Simulation summary

When tetragonal Pt2Re (space group I41/amd, no. 141) is calculated with GGA-PBEsol, the formation enthalpy is 0.0 eV/atom.